* Hg2STe in P-4m2, on the lattice of Cd2STe: DFT-PBEsol bulk modulus 58 GPa
* AgCu in P4/mmm, -3% axial strain in the [001] direction: DFT (LDA) N(E) within ~0.2 eV of EF 0.284 states/eV per atom, mean Fermi speed 10.34 10⁵ m/s
* CoPtSi₂ in P4/mmm: DFT-PBE (remark: doubtful: it includes the strain energy of another functional's geometry) formation energy per atom -0.24 eV per atom
* ordered Ga₀.₅Al₀.₅N in P3m1, biaxial ε∥ = -1%, (0001) plane: PET-OMat-S (machine-learned potential) volume per atom 11.0 Å3/atom
* thortveitite-type indium germanate in C2/m, -0.8% axial strain in the [100] direction: DFT-PBE computed E_gap 1.86 eV; vs expt.: unstrained In2Ge2O7 (C2/m): band gap = 4.43 eV
* IrPt3Si4 in Pm: DFT-PBE N(E) within ~0.2 eV of EF 0.243 states/eV per atom
* rhombohedral barium titanate, biaxial ε∥ = +3%, (0001) plane: rigid-ion Morse (force field) (remark: doubtful) strain-induced change in total energy 25.16 meV per atom, half-trace of the in-plane stress tensor (compression negative) 9.926 GPa
* Sr₂ZrSnO₆ in Fm3̄m: DFT-PBEsol volume per atom 13.7 Å3/atom
* NaYMn₂O₆ in P6̄m2: DFT-PBE ρ 4.647 g cm⁻³, nearest-neighbor distance averaged over all atoms 2.039 Å, lattice constant a 5.206 Å, lattice constant c 4.837 Å, mean distance d_avg of the 12 nearest atoms from the Na site 2.740 Å
* WReS₄ in P6̄m2, under an applied pressure of 3 GPa: rev-vdW-DF2 lattice constant a 3.132 Å, lattice constant c 11.88 Å, ρ 8.194 g cm⁻³, nearest-neighbor distance averaged over all atoms 2.405 Å, d_min(W–first shell) 2.407 Å, distance from W to its farthest first-shell neighbor 2.407 Å
* MgCoO₂ in R3̄m: DFT-PBEsol N(E) within ~0.2 eV of EF 0.685 states/eV per atom, mean Fermi speed 1.244 10⁵ m/s, spin polarisation of the electronic states near the Fermi level -100 %, largest single-site spin moment (m_max) 2.557 Bohr magnetons
* α-molybdenum diboride: revTPSS N(E) within ~0.2 eV of EF 0.491 states/eV per atom, mean Fermi speed 6.465 10⁵ m/s